{"formula": "NH₂-, OH- and NH-terminated amorphous Si₂N₂O (1.7, 3.4 and 3.4 per nm², respectively)", "case": "F atom (bonded to Hf; accepting an H bond from O; one of 2 alike) of intact adsorbed HfF4, areal coverage of 0.85 per square nanometer", "xc": "r2SCAN on r2SCAN+rVV10 geometries", "remark": "one small patch, and a learned potential made the glass; the surface is metastable, as it has a lower form", "Bader charge of F (ground state) [e]": -0.75, "Bader charge of F (with the core hole, counting its charge) [e]": 0.02, "adsorbate's gain of Bader electrons with the core hole (which overstates the charge transfer)": 0.11}
{"formula": "hydroxylated m-HfO₂(001) at a bridging OH coverage of 7.6 nm⁻²", "case": "F atom (bonded to Hf of the surface) of reacted HF (split into F (on Hf) and H (on O)), areal coverage of 0.95 per square nanometer", "xc": "r2SCAN on r2SCAN+rVV10 geometries", "remark": "other products may be lower", "Bader charge of F (ground state) [e]": -0.75, "Bader charge of F (with the core hole, counting its charge) [e]": 0.01, "adsorbate's gain of Bader electrons with the core hole (which overstates the charge transfer)": 0.24}
{"formula": "AlN(0001), with three F for every four top Al atoms", "case": "F atom (bonded to W; F-W 1.80 Å; one of 3 alike) of intact adsorbed WF6, coverage 1.00 per nm²", "xc": "r2SCAN on r2SCAN+rVV10 geometries", "remark": "the slab has an unscreened polarization field; a bond of the surface opens", "Bader charge of F (ground state) [e]": -0.48}
{"formula": "pristine iridium (111) substrate", "case": "F atom (in F5W; bonded to W, and to Ir of the surface; one of 2 alike) of the adsorbed product of the step WF6 → WF5* + F*, areal coverage of 0.98 per square nanometer", "xc": "r2SCAN on r2SCAN+rVV10 geometries", "remark": "the product may have lower forms", "Bader charge of F (ground state) [e]": -0.65, "Bader charge of F (with the core hole, counting its charge) [e]": -0.03, "adsorbate's gain of Bader electrons with the core hole (which overstates the charge transfer)": 0.58, "range of the initial-state F 1s shifts over the like atoms (highest less lowest) [eV]": 0.07}
{"formula": "Si₀.₅Ge₀.₅(100) with Si–OH and Ge–H on every dimer, alternating sides along the dimer row", "case": "F atom (bonded to Si of the surface) of reacted NF3 (split into F2N (on Ge) and F (on Si)), areal coverage of 0.82 per square nanometer", "xc": "r2SCAN on r2SCAN+rVV10 geometries", "remark": "one random arrangement of the alloy; other products may be lower", "Bader charge of F (ground state) [e]": -0.87, "Bader charge of F (with the core hole, counting its charge) [e]": -0.06, "adsorbate's gain of Bader electrons with the core hole (which overstates the charge transfer)": 0.19}
{"formula": "NiSi₂", "sg": "Fm3̄m, no. 225", "case": "F diffusing interstitially, rate-limiting transition state for 3D diffusion, F with 2 Si and 1 Ni neighbors", "xc": "r2SCAN", "Bader charge of F [e]": -1.01, "Bader volume of F [Å³]": 9.1}
{"formula": "(2×1)-reconstructed Si(100) surface with each dimer atom capped by one F", "case": "F atom (in C4F5; bonded to C; F-C 1.35 Å) of reacted hexafluorobutadiene (split into C4F5 (on Si) and F (on Si)), areal coverage of 0.85 per square nanometer", "xc": "r2SCAN on r2SCAN+rVV10 geometries", "remark": "other products may be lower", "Bader charge of F (ground state) [e]": -0.65, "Bader charge of F (with the core hole, counting its charge) [e]": 0.06, "adsorbate's gain of Bader electrons with the core hole (which overstates the charge transfer)": 0.13}
{"formula": "pristine β-Si₃N₄(0001)", "case": "F atom (in C2F2; bonded to C; F-C 1.35 Å) of reacted hexafluorobutadiene (split into C2F3 (on N and Si), C2F2 (on N and Si) and F (on Si)), areal coverage of 0.67 per square nanometer", "xc": "r2SCAN on r2SCAN+rVV10 geometries", "remark": "the surface is metastable, as it has a lower form; other products may be lower", "Bader charge of F (ground state) [e]": -0.65, "Bader charge of F (with the core hole, counting its charge) [e]": 0.07, "adsorbate's gain of Bader electrons with the core hole (which overstates the charge transfer)": 0.36}